Computed values

compound, symmetry, case, functional, remark, result
hexagonal MoFe₂ (101̄0), #194, 8.0 Å film, PBEsol+DMFT, -, largest long-lived d-shell local moment in the paramagnetic state 1.898 Bohr magnetons; largest instantaneous d-shell magnetic moment 2.431 Bohr magnetons; m*/m_band 2.243
tetragonal AgTi₂, #139, "Cd on the Ti site (CdTi), 25% Cd", PBEsol+DMFT, -, largest long-lived d-shell local moment in the paramagnetic state 0.388 Bohr magnetons; largest instantaneous d-shell magnetic moment 1.763 Bohr magnetons
HfTiAg2, P4mm, -, PBEsol+DMFT, -, largest long-lived d-shell local moment in the paramagnetic state 0.140 Bohr magnetons; largest instantaneous d-shell magnetic moment 1.666 Bohr magnetons
tetragonal PtCo₁₄Ir, #123, "neutral Co monovacancy (VCo) (site 1 of 5), 32-atom cell", PBEsol+DMFT, -, largest long-lived d-shell local moment in the paramagnetic state 0.820 Bohr magnetons; largest instantaneous d-shell magnetic moment 1.652 Bohr magnetons
tetragonal Sn₂Rh₂Sr, #139, -, PBEsol+DMFT, -, largest long-lived d-shell local moment in the paramagnetic state 0.041 Bohr magnetons; largest instantaneous d-shell magnetic moment 1.139 Bohr magnetons; m*/m_band 1.068
orthorhombic VTiO₄, #44, -, PBEsol+DMFT, -, largest long-lived d-shell local moment in the paramagnetic state 0.898 Bohr magnetons; largest instantaneous d-shell magnetic moment 1.550 Bohr magnetons
hexagonal Mn₅Si, #189, -, PBEsol+DMFT, -, largest long-lived d-shell local moment in the paramagnetic state 0.550 Bohr magnetons; largest instantaneous d-shell magnetic moment 2.086 Bohr magnetons; m*/m_band 1.621
Fe3Co4Ge2, P-3m1, -, PBEsol+DMFT, -, largest long-lived d-shell local moment in the paramagnetic state 2.556 Bohr magnetons; largest instantaneous d-shell magnetic moment 2.750 Bohr magnetons
cubic GaCoRhMn, #216, -, PBEsol+DMFT, -, largest long-lived d-shell local moment in the paramagnetic state 3.574 Bohr magnetons; largest instantaneous d-shell magnetic moment 3.737 Bohr magnetons
trigonal Co₂Fe₇ (0001), #164, 7.3 Å film, PBEsol+DMFT, -, largest long-lived d-shell local moment in the paramagnetic state 2.677 Bohr magnetons; largest instantaneous d-shell magnetic moment 2.842 Bohr magnetons
trigonal NiPdFeMn, #156, -, PBEsol+DMFT, -, largest long-lived d-shell local moment in the paramagnetic state 0.868 Bohr magnetons; largest instantaneous d-shell magnetic moment 2.300 Bohr magnetons; m*/m_band 1.944
MnFe2Co3, P4/mmm, -, PBEsol+DMFT, -, largest long-lived d-shell local moment in the paramagnetic state 3.402 Bohr magnetons; largest instantaneous d-shell magnetic moment 3.594 Bohr magnetons
tetragonal CuMnTi₄, #123, "neutral Ti monovacancy (VTi) (13-fold site), 24-atom cell", PBEsol+DMFT, -, largest long-lived d-shell local moment in the paramagnetic state 1.881 Bohr magnetons; largest instantaneous d-shell magnetic moment 2.640 Bohr magnetons
orthorhombic MnLi₂Br₄, #65, "Zn on the Li site (ZnLi), 1 in 8", PBEsol+DMFT, -, largest long-lived d-shell local moment in the paramagnetic state 4.875 Bohr magnetons; largest instantaneous d-shell magnetic moment 4.888 Bohr magnetons
orthorhombic Zn₃Ni₂Sr, #63, -, PBEsol+DMFT, -, largest long-lived d-shell local moment in the paramagnetic state 0.043 Bohr magnetons; largest instantaneous d-shell magnetic moment 0.905 Bohr magnetons; m*/m_band 1.139
tetragonal NiCo₅Mn₄, #123, "Fe on the Mn site (FeMn) (14-fold site), 25% Fe", PBEsol+DMFT, -, largest long-lived d-shell local moment in the paramagnetic state 3.330 Bohr magnetons; largest instantaneous d-shell magnetic moment 3.539 Bohr magnetons
rhombohedral Fe₃Se₄, #148, "Al on the Fe site (AlFe), 1 in 12", PBEsol+DMFT, -, largest long-lived d-shell local moment in the paramagnetic state 1.185 Bohr magnetons; largest instantaneous d-shell magnetic moment 2.039 Bohr magnetons
cubic Fe₃Si, #225, "As on the Fe site (AsFe) (next to 4 Fe and 4 Si), 1 in 24", PBEsol+DMFT, -, largest long-lived d-shell local moment in the paramagnetic state 2.363 Bohr magnetons; largest instantaneous d-shell magnetic moment 2.622 Bohr magnetons
La3MnGa3Ge2, P-62m, "(10-10) surface, 6.2 Å film", PBEsol+DMFT, not the ground state, largest long-lived d-shell local moment in the paramagnetic state 3.021 Bohr magnetons; largest instantaneous d-shell magnetic moment 3.280 Bohr magnetons
triclinic Ni₄Pt₂Co, #2, -, PBEsol+DMFT, -, largest long-lived d-shell local moment in the paramagnetic state 1.282 Bohr magnetons; largest instantaneous d-shell magnetic moment 1.780 Bohr magnetons; m*/m_band 2.424
cubic RuTa₃ (110), #225, 4.5 Å film, PBEsol+DMFT, -, largest long-lived d-shell local moment in the paramagnetic state 0.087 Bohr magnetons; largest instantaneous d-shell magnetic moment 1.537 Bohr magnetons; m*/m_band 1.039
tetragonal Pd₆CoMg, #123, "Pt on the Pd site (PtPd) (next to 4 Mg and 8 Pd), 1 in 24", PBEsol+DMFT, -, largest long-lived d-shell local moment in the paramagnetic state 1.851 Bohr magnetons; largest instantaneous d-shell magnetic moment 1.969 Bohr magnetons
orthorhombic Cu₃GeO₄ (110), #31, 8.3 Å film, PBEsol+DMFT, -, largest long-lived d-shell local moment in the paramagnetic state 0.014 Bohr magnetons; largest instantaneous d-shell magnetic moment 0.301 Bohr magnetons; m*/m_band 1.000
tetragonal In₂CuCo, #123, -, PBEsol+DMFT, -, largest long-lived d-shell local moment in the paramagnetic state 0.488 Bohr magnetons; largest instantaneous d-shell magnetic moment 1.411 Bohr magnetons